We ran vdW-DF2 on Ga$_5$AlP$_5$As [Cm] and found that its hole mass (harmonic mean over directions) is 0.235 m_e.
When ZrSn$_2$GeSi$_2$N$_8$ [Pm] (uniaxial strain ε = -3% along [001]) is calculated with DFT-LDA (remark: doubtful), the hole mass (harmonic mean over directions) is 1.885 m_e.